Calculated properties

HSE06 on r²SCAN geometries predicts that an O atom (bonded to 2 In and 1 Ga; 3.77 Å from the defect) at an O vacancy (charge 0; the missing O was bonded to 1 In and 2 Zn; nearest metals Zn at 1.7 Å, Zn at 1.7 Å, In at 2.5 Å, Ga at 3.6 Å and Zn at 3.6 Å) in amorphous InGaZnO4 (cooled at 270 K/ps) (remark: such values missed their lab check; a learned potential made the glass) has an electric quadrupole coupling constant C_Q of the O-17 nucleus of 4.69 MHz.